| crystal | symmetry | system | theory | remark | result |
|---|---|---|---|---|---|
| TaNbAu8Ag2 | P4/mmm | -0.75% uniaxial strain along [001] | rMS-RPBEl | - | density of states within about 0.4 eV of the Fermi level 0.464 states/eV per atom |
| U2Ni3Al | P63/mmc | +2.4% uniaxial strain along [11-20] | PBEsol+SOC | doubtful | density of states within about 0.4 eV of the Fermi level 1.875 states/eV per atom; largest spin moment on one atom 0.678 μB; largest orbital moment on one atom, in size 0.512 μB |
| tetragonal SnC₉Si₂ | P4̄m2, tetragonal | under uniaxial strain of +2.4% in the [110] direction | DFT-PBEsol | - | density of states within about 0.4 eV of the Fermi level 0.071 states/eV per atom; energy relative to the unstrained cell 5.325 meV/atom; uniaxial stress, positive in tension 8.731 GPa |
| monoclinic In₂BPAs₂ | Pm, monoclinic | - | DFT (LDA) | - | density of states within about 0.4 eV of the Fermi level 0.101 states/eV per atom |
| Ti4Ru2NiAl9 | P4mm | - | hybrid DFT (HSE06) | - | density of states within about 0.4 eV of the Fermi level 0.491 states/eV per atom |
| Ta8Nb2Pd | C2/m | +1.6% uniaxial strain along [010] | EV93 | - | density of states within about 0.4 eV of the Fermi level 0.977 states/eV per atom |
| HfRhSn | Pnma | - | HISS | - | density of states within about 0.4 eV of the Fermi level 0.435 states/eV per atom |
| orthorhombic GaAlAg₂Mg₁₂ | Cmmm, orthorhombic | (001)-plane biaxial strain: +1%, cell clamped out of plane | DFT-PBEsol | - | density of states within about 0.4 eV of the Fermi level 0.387 states/eV per atom; energy relative to the unstrained cell 1.175 meV/atom; mean in-plane stress, positive in tension 0.923 GPa |
| CoRh6Ni | I4/mmm | on the lattice of CoRh6Pt | hybrid DFT (HSE06) | - | density of states within about 0.4 eV of the Fermi level 0.763 states/eV per atom; spin polarisation near the Fermi level -21.38 %; largest spin moment on one atom 2.517 μB |
| VCo3 | P63/mmc | - | DFT-PBEsol | - | density of states within about 0.4 eV of the Fermi level 1.014 states/eV per atom |
| hexagonal NbSe₂ | P6₃mc, hexagonal | - | vdW-DF2 | - | density of states within about 0.4 eV of the Fermi level 0.799 states/eV per atom |
| Ni3PdPt4Sn4 | Cm | - | DFT (r2SCAN) | - | density of states within about 0.4 eV of the Fermi level 0.439 states/eV per atom |
| tetragonal Ag₂NiPd₉ | P4/mmm, tetragonal | (001)-plane biaxial strain: -3%, cell clamped out of plane | TM | - | density of states within about 0.4 eV of the Fermi level 1.089 states/eV per atom; spin polarisation near the Fermi level -21.21 % |
| monoclinic Ir₂PtCoGe₂Si₆ | Pm, monoclinic | (001) biaxial strain, ε = -3% | hybrid DFT (HSE06) | - | density of states within about 0.4 eV of the Fermi level 0.225 states/eV per atom; energy relative to the unstrained cell 9.909 meV/atom; mean in-plane stress, positive in tension -2.892 GPa |
| trigonal Ti₂NbSi₃C₆ | P3m1, trigonal | - | DFT-PBEsol | - | density of states within about 0.4 eV of the Fermi level 0.251 states/eV per atom |
| triclinic V₄NiCoSe₈ | P1̄, triclinic | at 10 gigapascals | MS-B86bl | - | density of states within about 0.4 eV of the Fermi level 0.609 states/eV per atom |